Simulation summary

1. α-cristobalite SiO2(101) with 4.9 single silanols per nm², band of the symmetric C-H stretch of CH2 bonded to C and N (mixed with the symmetric C-H stretch of CH3 bonded to C; 2 modes per cell) at the reacting site after the step O-SiMe3* + SiH2(NEt2)2 → O-SiH2(NEt2)* + SiMe3(NEt2) (earlier: SiMe3(NMe2) binds at O-H and loses NMe2 as HNMe2), 1.6 nm² cell: DFT (PBEsol) (remark: not checked against measurements; the product may have lower forms) integrated IR absorption intensity per cell, polarised along the surface normal 13 km/mol